Computed values

Hf2N [Pnnm, #58], (001) slab, 9.6-Å-thick slab
functional: optB88-vdW
DOS near E_F (about ±0.2 eV): 0.651 states/eV per atom

Ta2Pd [Fmmm], (100) surface, 12.7 Å film
functional: rev-vdW-DF2
DOS near E_F (about ±0.2 eV): 0.912 states/eV per atom

Rh2CuAl3 [P4/mmm], (101) surface, 11.2 Å film
functional: OFR2
DOS near E_F (about ±0.2 eV): 0.409 states/eV per atom

VCrFeSi [F-43m, #216], (110) slab, 8.0-Å-thick slab
functional: DFT (PBEsol)
DOS near E_F (about ±0.2 eV): 0.778 states/eV per atom
spin polarization P close to the Fermi level: -26.30 %
largest on-site spin moment: 2.142 Bohr magnetons

Cs2TcBr4I2 [I4/mmm, #139], (101) slab, 12.4-Å-thick slab
functional: rev-vdW-DF2
DOS near E_F (about ±0.2 eV): 1.515 states/eV per atom

ZrTiSi4 [Pmma, #51], (100) slab, 5.4-Å-thick slab
functional: r2SCAN meta-GGA
remark: doubtful
DOS near E_F (about ±0.2 eV): 0.528 states/eV per atom

Ta2RuN3 [P-62m, #189], (10-10) slab, 8.9-Å-thick slab
functional: mBEEF
DOS near E_F (about ±0.2 eV): 0.551 states/eV per atom

NbPt4Pd2 [C2/m, #12], (100) slab, 8.7-Å-thick slab
functional: optPBE-vdW
DOS near E_F (about ±0.2 eV): 0.870 states/eV per atom